Computed values

formula, space group, system, theory, remark, result
TlTb4Se3, I4/mmm, -, r2SCAN+rVV10, -, elongation of the equilibrium morphology 1.05; Wulff shape flatness 1; relative area of the most exposed facet family in the Wulff construction 59 %; weighted surface energy γ̄ (Wulff shape) 0.85 J/m²; formation energy at a particle size of 5 nm -1.530 eV per atom
Zn2VO4, Imma, -, r2SCAN+U, -, enthalpy of formation -2.02 eV per atom
Dy2Co2In, Cmmm, (010) surface, DFT (r2SCAN), -, vacuum work function 3.88 eV
trigonal thorium copper phosphide (ThCu₂P₂), P3̄m1, "(101̄1) face, slab: large", the study of adsorption in HSE06 (starting from r2SCAN's structures), at this coverage, DFT-HSE06 adsorption energy of atomic hydrogen 0.99 eV